Computed values

At the DFT-PBEsol level, ordered Cs0.5K0.5AlTe2 (C2, No. 5) (remark: doubtful: the cell and its end members may not have kept one structure) shows a ΔH_mix relative to CsAlTe2 (C2/c) and KAlTe2 (C2/c) of 10.79 meV/atom.